DFT results

At the r2SCAN + Boltzmann transport level, Ni2AuSn4 (R-3m) (remark: this method missed its lab check) shows an a-axis phonon-limited resistivity at 673 K of 18.5 μΩ·cm, an electrical resistivity due to phonon scattering at 673 K, current along c of 44.8 μΩ·cm and an orientationally averaged phonon-limited resistivity at 673 K of 23.0 μΩ·cm.